Formula	Case	Functional	Remark	Result
V_O near the a-Al$_{2}$O$_{3}$/1L-WSe$_{2}$ interface	layer: amorphous Al$_{2}$O$_{3}$, distance from interface 2: 5.5 Å, bonded atoms: 3 Al	r2SCAN+rVV10	one site in one model; a metastable level in HSE06; the same calculation in HSE06 missed its lab check	defect level (+1/0) above the valence band edge of monolayer WSe$_{2}$ 0.74 eV
W vacancy near the amorphous HfO$_{2}$/monolayer WSe$_{2}$ interface	in monolayer WSe$_{2}$, 3.2 Å from interface 1, coordinated by 6 Se	TASK	one site in one model; the carrier is trapped on other atoms nearby; the same calculation in HSE06 missed its lab check	defect level (-1/-2) above the valence band edge of monolayer WSe$_{2}$ 0.83 eV